| Crystal | Case | Functional | Remark | Result |
|---|---|---|---|---|
| O vacancy near the interface of Al₂O₃ on SiO₂ on Si(001) | 0.9 Å into the amorphous SiO2 from interface 4, the lower (001) face of Si against SiO2, at a site bonded to 2 Si | DFT (r2SCAN) | one site in one model; includes a wider rearrangement of the stack; not converged with the cell's size; the same calculation in HSE06 missed its lab check | effective correlation energy U_eff at charge state +1 -2.24 eV |
| near-interfacial H_i defect in the SiO₂-on-Si(001) structure (model #2) | 1.2 Å into the Si from interface 1, bonded to 2 Si at charge +1, bonded to 1 O at charge -1 | DFT (r2SCAN) | one site in one model; the H stays a proton, with its electrons on the stack's own atoms; the same calculation in HSE06 missed its lab check | effective correlation energy U_eff at charge state 0 0.34 eV |
| gallium vacancy near the interface of Al₂SiO₅ with the (0001) surface of GaN | 4.1 Å into the GaN from interface 2, the N face, (000-1), of GaN against Al2SiO5, at a site bonded to 4 N | hybrid DFT (HSE06) | one site in one model; the defect moves or rebonds away from this site; not converged with the cell's size; this method missed its lab check | effective correlation energy U_eff at charge state +2 0.31 eV; effective correlation energy U_eff at charge state +1 -0.39 eV |
| Si vacancy near the SiO₂/4H-SiC(11̄00) interface | 3.7 Å into the 4H-SiC from interface 1, at a site bonded to 4 C | HISS | one site in one model; the same calculation in HSE06 missed its lab check | effective correlation energy U_eff at charge state -2 0.53 eV; effective correlation energy U_eff at charge state -3 0.52 eV |